Calculated properties

La3ScO (Pm-3m, cubic) was studied in r²SCAN+rVV10, where its elastic shear modulus equals 31.7 GPa, its elastic modulus equals 80.7 GPa, its Poisson's coefficient ν equals 0.27, its ρ equals 5.97 g/cm³, its modulus of hydrostatic compression equals 59.5 GPa and its universal anisotropic index equals 0.11.
Within DFT-r2SCAN, Ti3Ru4Al (I4/mmm, tetragonal) is found to have an elastic shear modulus of 115 GPa, an elastic modulus of 296 GPa, a Poisson's coefficient ν of 0.28, a ρ of 8.45 g/cm³, a modulus of hydrostatic compression of 229 GPa and a universal anisotropic index of 0.22.
Heusler ScCu2In (Fm-3m, cubic) was studied in DFT-r2SCAN, where its elastic shear modulus equals 52.1 GPa, its elastic modulus equals 135 GPa, its Poisson's coefficient ν equals 0.29, its ρ equals 7.40 g/cm³, its modulus of hydrostatic compression equals 109 GPa and its universal anisotropic index equals 1.4.
Within DFT-r2SCAN, Sr2YCu3O7 (Pmmm, orthorhombic) is found to have an elastic shear modulus of 61.9 GPa, an elastic modulus of 162 GPa, a Poisson's coefficient ν of 0.31, a ρ of 5.83 g/cm³, a modulus of hydrostatic compression of 137 GPa and a universal anisotropic index of 0.86.
Within r²SCAN+rVV10, MgZn2Te3 (Cc, monoclinic) is found to have an elastic shear modulus of 19.7 GPa, an elastic modulus of 51.9 GPa, a Poisson's coefficient ν of 0.32, a ρ of 4.99 g/cm³, a modulus of hydrostatic compression of 47.0 GPa and a universal anisotropic index of 0.75.
Measurements on AgBi3S5 (C2/m) find a density of 6.72 g/cm³ (calculated from measured unit cell, X-ray density). pavonite (AgBi3S5) was studied in DFT-r2SCAN, where its elastic shear modulus equals 16.6 GPa, its elastic modulus equals 44.2 GPa, its Poisson's coefficient ν equals 0.33, its ρ equals 6.60 g/cm³, its modulus of hydrostatic compression equals 41.3 GPa and its universal anisotropic index equals 1.8.
Hf2Fe3Ir (R-3m) was studied in DFT-r2SCAN, where its elastic shear modulus equals 95.3 GPa, its elastic modulus equals 243 GPa, its Poisson's coefficient ν equals 0.27, its ρ equals 13.1 g/cm³, its modulus of hydrostatic compression equals 180 GPa and its universal anisotropic index equals 0.27.
tavorite-type lithium vanadium fluorophosphate was studied in r²SCAN+U, where its elastic shear modulus equals 54.5 GPa, its elastic modulus equals 136 GPa, its Poisson's coefficient ν equals 0.24, its ρ equals 3.27 g/cm³, its modulus of hydrostatic compression equals 85.6 GPa and its universal anisotropic index equals 0.68.
Within r²SCAN+U, Na2Li3CoO4 (Pnnm, orthorhombic) is found to have an elastic shear modulus of 48.0 GPa, an elastic modulus of 119 GPa, a Poisson's coefficient ν of 0.24, a ρ of 3.01 g/cm³, a modulus of hydrostatic compression of 75.8 GPa and a universal anisotropic index of 0.13.
Mg3Ag2Au (P-3m1, trigonal) was studied in DFT-r2SCAN, where its elastic shear modulus equals 32.2 GPa, its elastic modulus equals 84.8 GPa, its Poisson's coefficient ν equals 0.32, its ρ equals 7.56 g/cm³, its modulus of hydrostatic compression equals 77.9 GPa and its universal anisotropic index equals 2.7.
Sr2MgZn2 (Immm) was studied in DFT-r2SCAN, where its elastic shear modulus equals 15.4 GPa, its elastic modulus equals 39.5 GPa, its Poisson's coefficient ν equals 0.28, its ρ equals 3.80 g/cm³, its modulus of hydrostatic compression equals 29.9 GPa and its universal anisotropic index equals 0.54.
Within DFT-r2SCAN, Na3MoO3F3 (R3, rhombohedral) is found to have an elastic shear modulus of 26.5 GPa, an elastic modulus of 67.7 GPa, a Poisson's coefficient ν of 0.28, a ρ of 3.42 g/cm³, a modulus of hydrostatic compression of 50.6 GPa and a universal anisotropic index of 0.25.